GGA-PBEsol run on Mn2IrRh2PtAl2 in I-4, #82 finished: net moment = 1.1 μB/atom
MACE-MPA-0 (machine-learned potential) run on ordered Cs1.5K1.5P in R-3m, #166 finished: lowest optical phonon at the zone centre (negative if imaginary) = -47.00 cm⁻¹